## TaWAl<sub>6</sub> [P4/mmm, tetragonal]
PET-OMat-S (machine-learned potential) results
lowest zone-centre optic mode frequency (negative when imaginary): 76.23 1/cm

## Ba<sub>2</sub>ZrTiO<sub>6</sub> [Fm-3m, cubic], uniaxially strained by +1% along [110]
rigid-ion Morse (force field) results
lowest zone-centre optic mode frequency (negative when imaginary): 117.9 1/cm